Simulation summary

crystal  symmetry  case  functional  remark  result  measured
hexagonal mercuric selenide  P6<sub>3</sub>/mmc  -  GGA-PBEsol  -  formation energy per atom -0.09 eV/atom  HgSe (cubic, F-43m): formation enthalpy -59 kJ/mol
rock-salt aluminium nitride  -  ε_[001] = +1.5%, uniaxial  HSE  -  D<sub>calc</sub> 4.128 g/cm3; average distance from each atom to its closest neighbor 2.007 Å; smallest first-neighbour distance of aluminum 2.007 Å; longest Al–X distance (X = first-shell neighbor) 2.046 Å; mean strain normal to the load axis -0.401 %  unstrained AlN (hexagonal, P63mc): density 3.28 g/cm³
monoclinic BaSiTe<sub>3</sub>  C2/m  -  GGA-PBEsol  -  computed VBM–CBM gap 0.60 eV  -
Ba2SrCaSe3S  P1  -  TPSSh  doubtful: it includes the strain energy of another functional's geometry  energy relative to the ordered Pm structure 2.385 meV per atom  -
orthorhombic Al<sub>3</sub>Co<sub>3</sub>TaTi  Pmm2  -  HSE  -  computed VBM–CBM gap 0.00 eV  -
monoclinic Mo<sub>3</sub>Ti<sub>4</sub>  Cm  -  GGA-PBEsol  -  formation energy per atom -0.10 eV/atom  -
TaMo2WTe8  Imm2  -  rVV10  -  D<sub>calc</sub> 8.021 g/cm3; average distance from each atom to its closest neighbor 2.774 Å; a-axis lattice constant 3.649 Å; lattice parameter b 28.37 Å; unit cell dimension c 6.309 Å; mean distance d<sub>avg</sub> of the 6 nearest atoms from the Mo site 2.772 Å  -
monoclinic Ni<sub>2</sub>SnV  P2<sub>1</sub>/m  -  BEEF-vdW  -  density of states within about 0.2 eV of the Fermi energy 0.731 states/eV per atom  -
tetragonal Nb<sub>8</sub>Tl  I4/mmm  -  r2SCAN+SOC  -  density of states within about 0.2 eV of the Fermi energy 0.989 states/eV per atom  -
monoclinic FeHOSe  Pm  -3% (010) biaxial strain, out-of-plane dimension fixed  PET-OMat-S (machine-learned potential)  doubtful: it relaxed to a cell whose proportions differ from the given one's by over 8%  E<sub>strain</sub> 4.752 meV per atom; average in-plane normal stress (+ tensile, − compressive) -1.836 GPa  -
ScHfTaO6  P-31c  -0.75% biaxial strain in the (0001) plane  PET-OMat-S (machine-learned potential)  -  cell volume per atom 12.3 Å³ per atom  -
monoclinic Al<sub>4</sub>Au<sub>3</sub>Mg<sub>2</sub>Sr<sub>2</sub>Zn  Cm  -  MS-B86bl  doubtful: it includes the strain energy of another functional's geometry  formation energy per atom -0.53 eV/atom  -